Relaxed structures from a DFT study of an extra O atom in amorphous Mo36Si18N46

They can include metastable forms, forms that only their symmetry keeps from distorting, and reference structures, such as a clean host or a free molecule. Many lattices were held, and may come from another functional. Learned potentials proposed many of the starting structures, and made any amorphous part.

A cell of the glass with one added O atom (40 Mo, 52 N, 1 O and 20 Si atoms), relaxed in r2SCAN:
113
Lattice="10.8437 0.2919 -0.1718 0.2945 10.3799 0.0451 -0.1707 0.05 11.4752" pbc="T T T"
Mo 10.175 0.581 0.042
Si 8.176 2.419 -0.026
Si 0.228 7.211 0.048
N 5.25 6.682 0.073
Mo 3.56 1.448 0.193
N 1.608 0.67 0.424
Mo 2.127 4.324 0.353
Mo 7.786 10.147 0.679
Mo 4.661 8.425 1.003
N 8.234 5.443 1.14
Si 8.55 7.17 1.297
N 0.499 4.158 1.444
N 5.617 4.071 1.456
N 7.163 8.218 1.453
Mo 5.946 1.575 1.631
Mo 0.785 2.139 1.557
Mo 4.295 5.731 1.72
N 0.854 7.25 1.679
N 4.692 10.461 1.72
N 10.458 0.854 2.033
Si 2.371 8.131 2.053
Mo 8.723 1.846 2.212
Mo 3.804 3.146 2.157
Si 7.051 4.725 2.159
Mo 9.821 4.483 2.456
Mo 10.815 9.321 2.475
N 7.36 0.344 2.735
N 9.478 7.723 2.675
Si 6.272 7.599 2.809
N 2.273 1.611 2.926
Si 3.642 0.508 3.131
N 7.96 3.655 3.157
N 6.765 6 3.323
Mo 0.191 6.07 3.264
N 4.774 1.692 3.717
N 3.926 5.623 3.881
Mo 4.062 7.709 3.957
Mo 6.919 2.065 4.075
O 0.164 2.885 4.206
Si 7.516 9.778 4.217
N 6.24 8.582 4.256
N 10.634 9.958 4.337
Si 1.629 2.162 4.427
N 3.721 9.723 4.394
Mo 8.402 5.44 4.681
Mo 9.662 8.204 4.757
N 2.848 3.26 4.923
N 1.207 5.4 4.865
Mo 1.775 9.148 4.85
Si 2.849 4.98 5.067
N 8.782 1.983 5.224
Si 4.357 2.486 5.229
N 5.748 3.489 5.164
Mo 5.687 5.538 5.185
Si 9.86 3.41 5.315
N 1.37 0.805 5.42
N 2.667 7.588 5.78
Mo 5.28 9.736 5.945
Mo 10.385 0.478 6.03
Mo 7.348 7.696 5.984
N 9.368 6.392 6.13
Mo 0.659 6.789 6.133
Mo 7.644 0.459 6.279
Mo 7.421 3.274 6.327
N 3.803 5.28 6.524
N 4.07 1.479 6.619
N 10.684 2.972 6.775
Mo 4.545 7.355 6.859
N 6.192 6.298 6.96
Mo 2.256 0.353 7.195
Si 9.591 8.496 7.337
Mo 8.024 5.68 7.61
Mo 2.094 8.274 7.606
N 4.014 9.32 7.575
N 6.547 9.96 7.652
Mo 5.735 1.483 7.823
N 9.524 10.186 7.774
N 7.79 2.162 7.926
Si 1.085 3.278 7.98
N 1.469 5.034 8.021
N 8.162 7.804 8.018
Si 3.268 4.731 8.099
N 0.206 7.498 8.236
Mo 9.46 3.428 8.615
Mo 3.254 2.212 8.708
Si 6.98 8.734 8.808
N 9.636 5.51 8.984
Si 0.363 5.925 9.042
N 5.534 7.795 9.027
N 1.825 0.417 9.22
N 5.156 2.816 9.241
Mo 0.29 9.907 9.247
Si 4.254 8.917 9.283
Mo 7.036 3.505 9.38
Mo 8.189 0.827 9.454
N 10.047 1.658 9.49
N 4.121 5.389 9.525
N 2.795 8.05 9.564
N 7.113 5.635 9.665
Si 5.548 6.301 9.933
N 7.362 9.62 10.194
Mo 0.941 1.996 10.279
N 2.666 3.222 10.437
Mo 5.705 0.983 10.473
N 8.772 3.825 10.591
Si 8.64 5.577 10.618
N 0.979 6.098 10.639
N 4.467 9.855 10.727
N 0.268 8.876 10.954
Mo 4.667 3.671 11.074
Mo 3.037 6.594 11.079
Mo 2.35 9.41 11.12
N 9.249 7.12 11.271

A cell of the glass after its guest was taken out (40 Mo, 52 N and 20 Si atoms), relaxed in r2SCAN:
112
Lattice="10.8437 0.2919 -0.1718 0.2945 10.3799 0.0451 -0.1707 0.05 11.4752" pbc="T T T"
Si 8.167 2.433 -0.013
Si 0.239 7.209 0.042
Mo 10.151 0.597 0.056
N 5.243 6.701 0.058
Mo 3.537 1.452 0.188
Mo 2.087 4.305 0.417
N 1.586 0.71 0.462
Mo 7.784 10.147 0.668
Mo 4.66 8.437 1.002
N 8.206 5.424 1.188
Si 8.557 7.141 1.31
N 5.568 4.1 1.445
N 7.187 8.209 1.459
Mo 5.929 1.542 1.622
Mo 0.731 2.176 1.624
N 0.585 4.287 1.713
Mo 4.286 5.779 1.713
N 0.885 7.243 1.665
N 4.654 10.47 1.732
N 10.436 0.823 2.044
Mo 3.784 3.154 2.139
Si 2.391 8.122 2.063
Mo 8.718 1.857 2.245
Si 6.985 4.729 2.17
Mo 9.706 4.425 2.495
Mo 10.832 9.282 2.474
N 7.353 0.323 2.724
N 9.516 7.652 2.681
Si 6.267 7.596 2.8
N 2.216 1.656 2.96
Si 3.591 0.544 3.139
N 7.84 3.636 3.175
Mo 0.237 5.987 3.212
N 6.744 6 3.349
N 4.734 1.726 3.709
N 3.936 5.62 3.889
Mo 4.067 7.716 3.987
Mo 6.88 2.024 4.076
Si 7.525 9.752 4.205
N 6.237 8.568 4.253
N 10.677 9.963 4.324
N 3.725 9.74 4.395
Si 1.504 2.241 4.477
Mo 8.412 5.428 4.63
Mo 9.717 8.237 4.753
N 1.205 5.368 4.856
Mo 1.793 9.156 4.87
N 2.829 3.267 4.965
N 8.837 1.964 5.13
Si 10.085 3.273 5.087
Si 2.855 4.979 5.076
Si 4.332 2.488 5.241
N 5.761 3.454 5.227
Mo 5.679 5.515 5.196
N 1.389 0.793 5.436
N 2.675 7.57 5.778
Mo 7.362 7.636 5.943
Mo 5.288 9.743 5.94
Mo 10.404 0.457 6.031
N 9.334 6.4 6.098
Mo 0.654 6.777 6.107
Mo 7.666 0.458 6.255
Mo 7.529 3.288 6.251
N 3.809 5.282 6.535
N 4.079 1.467 6.631
N 10.675 2.995 6.741
Mo 4.556 7.353 6.866
N 6.194 6.278 6.968
Mo 2.264 0.351 7.204
Si 9.606 8.505 7.324
Mo 8.025 5.673 7.607
Mo 2.096 8.266 7.602
N 4.022 9.319 7.573
N 6.56 9.973 7.631
Mo 5.762 1.502 7.812
N 9.547 10.189 7.784
N 7.821 2.18 7.877
Si 1.089 3.267 7.964
N 1.478 5.022 8.014
N 8.164 7.808 7.98
Si 3.268 4.726 8.105
N 0.213 7.478 8.21
Mo 9.478 3.436 8.599
Mo 3.261 2.203 8.729
Si 6.984 8.739 8.782
N 9.646 5.515 8.968
Si 0.378 5.919 9.028
N 5.534 7.802 9.015
N 1.838 0.453 9.238
N 5.164 2.828 9.239
Si 4.251 8.927 9.286
Mo 0.307 9.939 9.27
Mo 8.183 0.839 9.434
Mo 7.051 3.507 9.358
N 10.029 1.665 9.522
N 4.112 5.395 9.533
N 2.784 8.081 9.577
N 7.117 5.644 9.653
Si 5.547 6.309 9.926
N 7.363 9.621 10.175
Mo 0.919 2.022 10.304
Mo 5.704 0.987 10.448
N 2.648 3.231 10.453
N 8.776 3.832 10.588
Si 8.66 5.58 10.563
N 0.981 6.092 10.629
N 4.466 9.865 10.729
N 0.261 8.887 10.965
Mo 4.641 3.684 11.07
Mo 3.025 6.602 11.086
Mo 2.347 9.436 11.151
N 9.262 7.083 11.286

A cell of the glass after its guest was taken out (40 Mo, 52 N and 20 Si atoms), relaxed in r2SCAN:
112
Lattice="10.8437 0.2919 -0.1718 0.2945 10.3799 0.0451 -0.1707 0.05 11.4752" pbc="T T T"
Si 8.178 2.442 0.004
N 5.208 6.682 0.043
Mo 10.199 0.626 0.065
Mo 3.586 1.449 0.217
N 1.613 0.723 0.488
Mo 2.055 4.394 0.453
Mo 7.82 10.19 0.681
N 7.994 5.587 0.892
Mo 4.659 8.427 0.971
Si 8.518 7.193 1.222
N 5.691 4.037 1.528
N 0.882 7.359 1.532
N 7.172 8.281 1.466
Mo 5.976 1.654 1.676
Mo 0.816 2.204 1.693
Mo 4.311 5.71 1.725
N 4.76 10.459 1.715
N 0.652 4.351 1.816
N 10.501 0.86 2.049
Si 2.388 8.18 2.019
Si 7.218 4.719 2.091
Mo 8.803 1.937 2.24
Mo 3.849 3.134 2.199
Mo 10.773 9.291 2.436
N 9.503 7.586 2.631
N 7.436 0.4 2.717
Si 6.294 7.566 2.787
N 2.351 1.57 2.915
Si 3.693 0.475 3.128
N 8.325 3.767 3.099
Mo 0.381 6.17 3.126
N 6.828 5.962 3.298
Mo 10.484 4.164 3.411
N 4.832 1.652 3.734
N 3.913 5.607 3.874
Mo 4.07 7.688 3.918
Mo 6.986 2.128 4.074
N 6.229 8.579 4.212
Si 7.494 9.794 4.168
Si 1.512 2.224 4.322
N 10.612 9.906 4.316
N 3.717 9.694 4.388
Mo 8.361 5.39 4.7
Mo 9.66 8.195 4.705
N 1.124 5.232 4.766
Mo 1.757 9.098 4.77
N 2.854 3.225 4.879
Si 2.829 4.933 5.045
N 5.755 3.48 5.147
Si 4.356 2.466 5.218
Mo 5.671 5.517 5.155
N 1.308 0.794 5.331
N 8.74 1.886 5.297
Si 9.839 3.235 5.561
N 2.632 7.525 5.747
Mo 7.33 7.691 5.946
Mo 5.252 9.695 5.936
Mo 10.412 0.379 6.057
N 9.326 6.392 6.092
Mo 0.616 6.726 6.082
Mo 7.609 0.381 6.258
Mo 7.426 3.285 6.35
N 3.779 5.248 6.508
N 4.058 1.492 6.631
Mo 4.52 7.359 6.83
N 10.715 2.732 6.935
N 6.164 6.296 6.921
Mo 2.193 0.381 7.137
Si 9.565 8.499 7.33
Mo 2.028 8.286 7.547
Mo 7.997 5.675 7.587
N 3.945 9.339 7.552
N 6.496 9.97 7.654
Mo 5.711 1.501 7.837
N 9.466 10.172 7.828
N 7.752 2.17 7.97
N 1.425 4.994 7.96
N 8.122 7.803 7.988
Si 1.082 3.24 8.056
Si 3.231 4.726 8.089
N 0.17 7.43 8.137
Mo 9.443 3.434 8.632
Mo 3.244 2.191 8.754
Si 6.951 8.741 8.797
N 9.585 5.501 8.962
Si 0.318 5.888 8.991
N 5.495 7.808 8.999
N 1.892 0.528 9.248
N 5.11 2.874 9.224
Mo 0.329 10.022 9.199
Si 4.211 8.931 9.251
Mo 6.973 3.506 9.391
Mo 8.188 0.838 9.457
N 10.028 1.699 9.544
N 4.052 5.422 9.508
N 2.735 8.091 9.521
N 7.056 5.629 9.6
Si 5.496 6.305 9.899
N 7.363 9.624 10.184
Mo 0.927 2.041 10.342
Mo 5.745 0.966 10.498
N 2.663 3.199 10.544
N 8.721 3.844 10.588
N 0.958 6.104 10.569
Si 8.523 5.597 10.672
N 4.459 9.855 10.711
N 0.253 8.938 10.858
Mo 4.643 3.683 11.146
Mo 2.995 6.64 11.062
Mo 2.33 9.521 11.067
N 9.241 7.162 11.207
Si 0.036 7.311 11.406

A cell of the glass after its guest was taken out (40 Mo, 52 N and 20 Si atoms), relaxed in r2SCAN:
112
Lattice="10.8437 0.2919 -0.1718 0.2945 10.3799 0.0451 -0.1707 0.05 11.4752" pbc="T T T"
Si 8.205 2.458 0.026
N 5.15 6.571 -0.013
Mo 10.176 0.656 0.126
Mo 2.105 4.594 0.482
N 1.556 0.681 0.607
Mo 7.808 10.173 0.733
Mo 3.395 1.765 0.767
Mo 4.693 8.453 0.802
N 7.907 5.612 0.864
Si 8.435 7.202 1.242
N 0.737 7.664 1.544
N 7.076 8.287 1.502
Mo 6.011 1.785 1.594
N 5.69 4.007 1.616
Mo 4.181 5.63 1.595
N 4.52 0.132 1.665
Si 2.466 7.748 1.653
Mo 0.824 2.227 1.757
N 0.739 4.345 1.847
N 10.432 0.906 2.108
Si 7.182 4.791 2.122
Mo 8.787 2.033 2.276
Mo 10.47 9.328 2.535
N 9.448 7.448 2.648
N 7.446 0.477 2.69
Mo 3.975 3.306 2.685
N 2.589 1.548 2.845
Si 6.123 7.673 2.889
N 8.34 3.88 3.11
Si 3.84 0.332 3.225
N 6.765 6.041 3.328
Mo 0.541 6.489 3.282
Mo 10.549 4.243 3.41
Mo 3.618 7.414 3.706
N 4.043 5.342 3.767
Mo 6.936 2.109 4.078
Si 7.709 9.842 4.147
Si 1.553 2.184 4.232
N 6.407 8.735 4.236
N 3.678 9.408 4.283
N 4.942 1.077 4.368
N 10.58 9.88 4.41
N 2.979 3.133 4.737
N 1.195 5.144 4.713
Mo 8.371 5.436 4.681
Mo 9.546 8.125 4.732
Mo 1.703 9.044 4.808
Si 2.875 4.858 4.985
N 5.721 3.42 5.14
Mo 5.751 5.447 5.132
N 1.362 0.795 5.259
N 8.73 1.923 5.254
Si 4.387 2.359 5.391
Si 9.838 3.276 5.543
N 2.629 7.372 5.631
Mo 5.357 9.764 5.846
Mo 7.313 7.803 6.005
Mo 10.428 0.486 6.056
N 9.412 6.318 6.097
Mo 0.657 6.62 6.083
Mo 7.666 0.462 6.366
Mo 7.407 3.258 6.362
N 3.788 5.162 6.447
Mo 4.496 7.245 6.77
N 3.958 1.742 6.899
N 10.718 2.717 6.906
N 6.195 6.274 6.875
Mo 2.284 0.382 7.055
Si 9.584 8.487 7.338
Mo 2.042 8.223 7.412
N 3.998 9.268 7.354
Mo 8.027 5.67 7.55
N 6.479 9.923 7.637
N 9.475 10.166 7.811
Mo 5.715 1.471 7.901
N 1.39 5.003 7.938
N 7.776 2.142 7.979
Si 3.203 4.726 8.037
N 8.152 7.782 8.02
Si 1.052 3.243 8.065
N 0.192 7.432 8.112
Mo 9.436 3.408 8.665
Mo 3.216 2.256 8.81
Si 6.962 8.714 8.81
N 5.514 7.753 8.921
N 9.588 5.499 8.973
Si 0.31 5.913 9.002
N 1.945 0.556 9.087
Si 4.244 8.887 9.088
Mo 0.365 10.096 9.149
N 5.074 2.925 9.276
Mo 6.971 3.469 9.4
N 3.985 5.522 9.353
N 2.685 8.206 9.375
Mo 8.144 0.827 9.525
N 10.037 1.7 9.554
N 7.036 5.594 9.569
Si 5.468 6.254 9.82
N 7.342 9.596 10.207
Mo 1.008 1.923 10.365
N 4.497 9.801 10.509
Mo 5.691 0.904 10.595
N 8.712 3.86 10.598
N 0.945 6.187 10.597
N 2.629 3.248 10.685
Si 8.486 5.614 10.667
N 0.271 9.016 10.794
Mo 3.014 6.903 10.867
Mo 2.362 9.787 10.868
Mo 4.659 3.574 11.193
N 9.188 7.192 11.22
Si 10.81 7.706 11.234

A cell of the glass after its guest was taken out (40 Mo, 52 N and 20 Si atoms), relaxed in r2SCAN:
112
Lattice="10.8437 0.2919 -0.1718 0.2945 10.3799 0.0451 -0.1707 0.05 11.4752" pbc="T T T"
Si 8.156 2.48 0.041
N 5.186 6.651 -0.019
Mo 10.139 0.651 0.11
Mo 2.049 4.513 0.483
N 1.507 0.747 0.568
Mo 7.78 10.209 0.736
Mo 3.347 1.778 0.775
N 7.934 5.622 0.89
Mo 4.664 8.435 0.887
Si 8.473 7.22 1.239
N 0.837 7.511 1.435
N 7.124 8.305 1.538
N 5.666 4.031 1.632
Mo 4.234 5.745 1.629
Mo 0.745 2.26 1.746
N 4.743 10.495 1.671
Mo 5.934 1.739 1.751
N 0.629 4.464 1.836
Si 2.351 8.251 1.857
N 10.415 0.895 2.088
Si 7.184 4.783 2.126
Mo 8.78 2.034 2.264
Mo 10.654 9.303 2.447
Mo 3.878 3.312 2.616
N 9.54 7.5 2.617
N 7.472 0.463 2.721
N 2.45 1.533 2.85
Si 6.15 7.676 2.89
N 8.347 3.864 3.127
Mo 0.568 6.286 3.093
Si 3.75 0.357 3.174
N 6.773 6.037 3.329
Mo 10.539 4.224 3.459
Mo 3.671 7.457 3.729
N 4.01 5.392 3.793
N 4.894 1.497 3.872
Mo 7.008 2.118 4.129
Si 7.705 9.832 4.18
Si 1.508 2.198 4.264
N 6.406 8.7 4.286
N 10.602 9.87 4.342
N 3.773 9.513 4.367
N 1.185 5.185 4.727
Mo 8.361 5.406 4.684
Mo 9.626 8.106 4.671
Mo 1.746 9.05 4.724
N 2.924 3.17 4.766
Si 2.87 4.892 5.018
Mo 5.753 5.458 5.133
N 5.77 3.44 5.195
N 1.334 0.777 5.273
N 8.759 1.903 5.319
Si 4.392 2.414 5.279
Si 9.854 3.256 5.591
N 2.637 7.429 5.642
Mo 5.372 9.744 5.875
Mo 10.412 0.409 6.03
Mo 7.416 7.745 5.972
N 9.369 6.367 6.083
Mo 0.647 6.678 6.053
Mo 7.646 0.431 6.359
Mo 7.432 3.26 6.412
N 3.798 5.2 6.47
N 4.061 1.519 6.689
Mo 4.536 7.305 6.751
N 6.204 6.295 6.863
Mo 2.281 0.336 7.038
N 10.714 2.7 6.956
Si 9.595 8.493 7.352
N 3.997 9.262 7.411
Mo 2.061 8.216 7.457
Mo 8.023 5.665 7.561
N 6.504 9.951 7.684
N 9.495 10.16 7.82
Mo 5.703 1.476 7.916
N 1.417 4.971 7.937
N 7.759 2.138 8.027
Si 3.23 4.693 8.046
N 8.156 7.792 8.024
Si 1.085 3.222 8.053
N 0.197 7.394 8.079
Mo 3.254 2.208 8.71
Mo 9.427 3.401 8.685
Si 6.954 8.712 8.82
N 5.506 7.74 8.908
N 9.586 5.482 8.951
Si 0.313 5.873 8.964
N 1.97 0.534 9.063
Si 4.211 8.838 9.135
Mo 0.374 10.128 9.154
N 5.099 2.804 9.351
Mo 6.976 3.481 9.433
N 4.021 5.44 9.433
N 2.683 8.121 9.443
Mo 8.114 0.815 9.566
N 10.008 1.688 9.578
N 7.047 5.602 9.583
Si 5.483 6.268 9.844
N 7.3 9.592 10.235
Mo 1.012 1.918 10.314
N 0.925 6.138 10.546
Mo 5.59 0.885 10.615
N 8.723 3.867 10.62
N 4.457 9.744 10.556
N 2.661 3.182 10.674
Si 8.493 5.616 10.681
N 0.276 9.009 10.769
Mo 2.989 6.667 10.926
Mo 2.337 9.785 10.892
Mo 4.657 3.576 11.213
N 9.195 7.194 11.2
Si 10.829 7.675 11.167

A cell of the glass with one added O atom (40 Mo, 52 N, 1 O and 20 Si atoms), relaxed in r2SCAN:
113
Lattice="10.8437 0.2919 -0.1718 0.2945 10.3799 0.0451 -0.1707 0.05 11.4752" pbc="T T T"
Si 8.205 2.482 0.041
N 5.129 6.742 -0.015
Mo 10.182 0.683 0.121
Mo 2.039 4.577 0.497
N 1.545 0.828 0.583
Mo 3.436 1.809 0.795
Mo 4.446 8.521 0.833
Mo 7.851 10.196 0.752
N 7.989 5.604 0.917
Si 8.605 7.172 1.256
N 0.791 7.468 1.413
Mo 6.023 1.77 1.586
N 5.688 4.062 1.646
Mo 4.193 5.746 1.62
N 7.37 8.323 1.589
N 4.788 10.495 1.739
Mo 0.793 2.288 1.784
Si 2.114 8.493 1.838
N 0.645 4.465 1.884
N 10.458 0.929 2.103
Si 7.217 4.78 2.153
Mo 8.796 2.025 2.285
Mo 10.637 9.335 2.425
N 4.954 7.504 2.463
N 7.491 0.476 2.735
Mo 3.943 3.342 2.661
N 9.614 7.44 2.686
N 2.547 1.536 2.872
Si 6.536 7.689 2.965
Mo 0.645 6.274 3.093
Si 3.83 0.383 3.236
N 8.323 3.826 3.161
N 6.893 6.019 3.399
Mo 10.535 4.221 3.506
Mo 3.416 7.381 3.706
N 3.97 5.358 3.793
Mo 6.928 2.109 4.09
O 3.658 9.463 4.22
Si 7.725 9.883 4.231
Si 1.525 2.175 4.257
N 6.413 8.783 4.278
N 4.921 1.058 4.401
N 10.524 9.877 4.355
N 1.192 5.134 4.747
Mo 9.643 8.107 4.71
N 2.957 3.115 4.768
Mo 8.372 5.384 4.754
Mo 1.628 9.057 4.755
Si 2.871 4.828 5.042
N 5.687 3.425 5.124
N 1.314 0.759 5.244
Mo 5.725 5.459 5.155
N 8.705 1.928 5.273
Si 4.371 2.349 5.415
Si 9.825 3.244 5.611
N 2.595 7.43 5.654
Mo 5.382 9.813 5.939
Mo 7.359 7.785 5.992
Mo 10.381 0.435 6.055
N 9.372 6.364 6.127
Mo 0.631 6.651 6.063
Mo 7.635 0.51 6.417
Mo 7.375 3.277 6.37
N 3.784 5.178 6.484
Mo 4.492 7.33 6.742
N 3.931 1.689 6.911
N 6.165 6.326 6.874
N 10.705 2.65 6.955
Mo 2.198 0.369 7.062
Si 9.569 8.522 7.352
N 3.971 9.319 7.419
Mo 2.03 8.245 7.455
Mo 7.985 5.699 7.572
N 6.451 9.976 7.69
Mo 5.688 1.523 7.941
N 1.376 4.998 7.909
N 9.432 10.185 7.852
N 7.747 2.174 8
N 8.125 7.819 8.027
Si 1.034 3.248 8.069
Si 3.196 4.732 8.063
N 0.171 7.422 8.084
Mo 9.404 3.424 8.656
Mo 3.194 2.278 8.823
Si 6.929 8.746 8.826
Si 0.269 5.89 8.947
N 5.472 7.793 8.918
N 9.542 5.512 8.954
N 1.894 0.586 9.091
Si 4.179 8.899 9.14
Mo 0.333 10.127 9.155
N 5.041 2.94 9.322
Mo 6.94 3.487 9.437
N 3.973 5.521 9.434
N 2.639 8.193 9.435
Mo 8.126 0.854 9.542
N 10.012 1.733 9.564
N 6.997 5.621 9.613
Si 5.448 6.33 9.857
N 7.314 9.62 10.233
Mo 0.977 1.975 10.347
N 0.9 6.144 10.52
Mo 5.688 0.935 10.622
N 8.705 3.876 10.598
N 4.435 9.808 10.575
N 2.614 3.27 10.715
Si 8.472 5.62 10.669
N 0.251 9.027 10.783
Mo 2.931 6.715 10.884
Mo 2.3 9.818 10.936
Si 10.814 7.68 11.141
Mo 4.63 3.652 11.219
N 9.199 7.186 11.175

A cell of the glass after its guest was taken out (40 Mo, 52 N and 20 Si atoms), relaxed in r2SCAN:
112
Lattice="10.8437 0.2919 -0.1718 0.2945 10.3799 0.0451 -0.1707 0.05 11.4752" pbc="T T T"
Si 8.187 2.487 0.04
N 5.128 6.756 -0.019
Mo 10.148 0.684 0.131
Mo 2.026 4.572 0.497
N 1.499 0.821 0.594
Mo 3.381 1.81 0.828
Mo 4.431 8.541 0.842
Mo 7.83 10.19 0.753
N 7.994 5.597 0.913
Si 8.644 7.15 1.263
N 0.858 7.503 1.399
Mo 5.955 1.714 1.615
Mo 4.192 5.771 1.626
N 7.43 8.319 1.609
N 5.681 4.046 1.65
Mo 0.726 2.311 1.764
N 4.668 10.484 1.799
N 0.617 4.486 1.865
Si 2.147 8.536 1.942
N 10.409 0.927 2.108
Si 7.213 4.769 2.144
Mo 8.743 2.016 2.292
N 5.006 7.513 2.438
Mo 10.634 9.322 2.428
N 7.449 0.457 2.73
Mo 3.923 3.369 2.674
N 9.665 7.39 2.679
N 2.486 1.627 2.843
Si 6.577 7.679 2.968
Mo 0.713 6.298 3.07
N 8.315 3.824 3.159
Si 3.55 0.21 3.297
N 6.896 6.002 3.397
Mo 10.531 4.253 3.504
Mo 3.528 7.459 3.733
N 3.981 5.392 3.811
Mo 6.881 2.06 4.1
Si 1.496 2.24 4.249
Si 7.722 9.861 4.223
N 6.406 8.758 4.292
N 10.609 9.865 4.345
N 4.742 0.95 4.389
N 1.211 5.158 4.73
Mo 9.674 8.117 4.701
Mo 1.775 9.143 4.692
N 2.942 3.144 4.769
Mo 8.359 5.357 4.759
Si 2.881 4.855 5.049
N 5.651 3.378 5.119
Mo 5.723 5.438 5.149
N 1.354 0.81 5.231
N 8.683 1.923 5.26
Si 4.323 2.305 5.376
Si 9.816 3.232 5.592
N 2.606 7.496 5.649
Mo 10.428 0.43 6.033
Mo 7.392 7.782 5.985
Mo 5.381 9.818 5.972
N 9.375 6.345 6.117
Mo 0.64 6.659 6.058
Mo 7.658 0.488 6.403
Mo 7.36 3.272 6.359
N 3.785 5.21 6.49
Mo 4.509 7.362 6.721
N 3.953 1.684 6.904
N 10.695 2.666 6.945
N 6.171 6.333 6.852
Mo 2.251 0.384 7.039
Si 9.58 8.514 7.347
Mo 2.03 8.273 7.443
N 3.983 9.322 7.455
Mo 7.986 5.691 7.57
N 6.462 9.992 7.706
N 9.472 10.18 7.823
N 1.386 4.989 7.907
Mo 5.698 1.54 7.952
N 7.754 2.17 7.994
N 8.133 7.818 8.027
Si 1.046 3.24 8.052
Si 3.206 4.728 8.063
N 0.183 7.415 8.072
Mo 9.406 3.418 8.653
Mo 3.209 2.278 8.81
Si 6.935 8.744 8.826
N 9.554 5.504 8.941
Si 0.281 5.888 8.937
N 5.482 7.785 8.918
N 1.921 0.578 9.079
Si 4.181 8.88 9.16
Mo 0.346 10.156 9.15
N 5.059 2.905 9.364
Mo 6.955 3.491 9.444
N 3.988 5.503 9.447
N 2.639 8.181 9.441
Mo 8.111 0.852 9.546
N 9.998 1.727 9.581
N 7.012 5.622 9.618
Si 5.46 6.326 9.867
N 7.309 9.616 10.236
Mo 0.984 1.976 10.337
N 0.909 6.143 10.512
Mo 5.659 0.934 10.641
N 8.724 3.872 10.6
N 4.422 9.81 10.579
N 2.616 3.257 10.717
Si 8.491 5.617 10.669
N 0.26 9.041 10.771
Mo 2.935 6.694 10.889
Mo 2.285 9.857 10.9
Si 10.845 7.694 11.14
Mo 4.622 3.646 11.236
N 9.236 7.172 11.185

A cell of the glass after its guest was taken out (40 Mo, 52 N and 20 Si atoms), relaxed in r2SCAN:
112
Lattice="10.8437 0.2919 -0.1718 0.2945 10.3799 0.0451 -0.1707 0.05 11.4752" pbc="T T T"
Si 8.234 2.446 0.013
N 5.198 6.729 -0.008
Mo 10.187 0.633 0.1
Mo 2.027 4.533 0.494
N 1.573 0.757 0.598
Mo 7.826 10.182 0.695
Mo 3.404 1.835 0.785
N 7.988 5.59 0.861
Mo 4.643 8.495 0.916
Si 8.531 7.187 1.197
N 0.899 7.422 1.485
N 7.2 8.291 1.459
Mo 6.012 1.782 1.551
N 5.677 4.062 1.573
Mo 4.282 5.801 1.643
N 4.502 0.18 1.696
Mo 0.764 2.24 1.747
N 0.651 4.403 1.852
Si 2.398 8.207 2.001
N 10.467 0.869 2.087
Si 7.225 4.747 2.088
Mo 8.789 1.96 2.272
Mo 10.724 9.285 2.436
N 9.523 7.519 2.604
N 7.385 0.44 2.684
Mo 3.971 3.405 2.668
N 2.563 1.619 2.848
Si 6.276 7.606 2.762
N 8.309 3.797 3.114
Mo 0.475 6.242 3.131
Si 3.818 0.425 3.24
N 6.835 6.002 3.283
Mo 10.505 4.192 3.461
N 3.951 5.451 3.787
Mo 4.033 7.604 3.901
Mo 6.926 2.09 4.057
Si 7.583 9.78 4.136
N 6.26 8.613 4.198
Si 1.538 2.189 4.251
N 10.583 9.859 4.33
N 4.951 1.107 4.373
N 3.642 9.559 4.373
Mo 8.357 5.403 4.685
Mo 9.597 8.14 4.666
Mo 1.712 8.991 4.713
N 2.968 3.164 4.755
N 1.158 5.163 4.75
Si 2.853 4.891 5.025
N 5.708 3.441 5.078
Mo 5.696 5.485 5.114
N 8.716 1.895 5.233
N 1.323 0.763 5.251
Si 4.384 2.383 5.401
Si 9.822 3.229 5.581
N 2.625 7.42 5.694
Mo 5.329 9.768 5.868
Mo 10.405 0.395 6.023
Mo 7.298 7.733 5.958
N 9.347 6.382 6.073
Mo 0.636 6.669 6.056
Mo 7.632 0.436 6.318
Mo 7.388 3.269 6.327
N 3.791 5.175 6.484
Mo 4.489 7.277 6.779
N 3.932 1.71 6.892
N 10.715 2.659 6.925
N 6.167 6.263 6.885
Mo 2.228 0.345 7.055
Si 9.569 8.488 7.312
N 3.985 9.286 7.421
Mo 8.006 5.671 7.543
Mo 2.045 8.239 7.482
N 6.471 9.946 7.634
N 9.458 10.161 7.803
Mo 5.704 1.482 7.892
N 1.405 4.976 7.935
N 7.739 2.145 7.953
N 8.126 7.794 7.983
Si 1.044 3.225 8.068
Si 3.215 4.71 8.077
N 0.175 7.413 8.093
Mo 9.426 3.398 8.624
Mo 3.213 2.229 8.803
Si 6.942 8.724 8.786
N 9.576 5.488 8.937
N 5.497 7.759 8.918
Si 0.305 5.882 8.964
N 1.911 0.549 9.095
Si 4.216 8.87 9.156
Mo 0.34 10.057 9.171
N 5.072 2.892 9.302
Mo 6.962 3.469 9.407
Mo 8.139 0.831 9.492
N 10.023 1.692 9.535
N 4.015 5.456 9.473
N 2.696 8.146 9.473
N 7.04 5.601 9.582
Si 5.489 6.298 9.862
N 7.327 9.606 10.183
Mo 0.972 1.927 10.347
N 0.956 6.119 10.541
Mo 5.678 0.919 10.585
N 8.73 3.845 10.573
Si 8.521 5.597 10.639
N 4.48 9.785 10.578
N 2.599 3.229 10.691
N 0.313 8.983 10.831
Mo 2.356 9.803 10.912
Mo 2.999 6.7 10.979
Mo 4.603 3.671 11.157
N 9.249 7.17 11.176
Si 0.038 7.355 11.371
